| formula | space group | theory | enthalpy of formation [eV/atom] |
|---|---|---|---|
| Ag11Cd6HfSn5MoTe12Se12 | P1 | r²SCAN+rVV10 | -0.29 |
| Al15 Li2 O32 Ta1 Zn6 | R3̄m | r²SCAN | -2.89 |